First-principles data

At the DD-RSH-CAM with spin-orbit coupling level, orthorhombic Ag2SrSiS4 in I222, No. 23 shows a calculated DD-RSH-CAM minimum direct gap minus fundamental gap of 0.44 eV. According to DD-RSH-CAM with spin-orbit coupling, monoclinic InNaGeSe4 in P2_1/c, No. 14 has a calculated DD-RSH-CAM minimum direct gap minus fundamental gap of 0.00 eV. According to DD-RSH-CAM with spin-orbit coupling, monoclinic SnGeS3 in P2_1/c, No. 14 has a calculated DD-RSH-CAM minimum direct gap minus fundamental gap of 0.13 eV. At the DD-RSH-CAM with spin-orbit coupling level, chalcopyrite CuBSe2 shows a calculated DD-RSH-CAM minimum direct gap minus fundamental gap of 0.00 eV.